Formula  Functional  Remark  log10(k∞/s⁻¹) at 200 °C  log10(k∞/s⁻¹) at 300 °C  log10(k∞/s⁻¹) at 400 °C
gas-phase reaction Al(tBu)Cl2 → AlHCl2 + Me2C=CH2  transition-state theory on ωB97M(2)//PBE0-D3(BJ)  not checked against measurements  -5.5  -2.4  -0.2
gas-phase reaction AsH2(nPr) → AsH3 + propene  transition-state theory on PBE0-D3(BJ)  not checked against measurements  -14.7  -9.7  -6.2
gas-phase reaction HfEt(NMe2)3 → HfH(NMe2)3 + C2H4  transition-state theory on ωB97M(2)//PBE0-D3(BJ)  not checked against measurements  -4.0  -1.0  1.0
gas-phase reaction Sn(iPr)(NMe2)3 → SnH(NMe2)3 + propene  transition-state theory on ωB97M(2)//PBE0-D3(BJ)  not checked against measurements  -20.7  -14.7  -10.5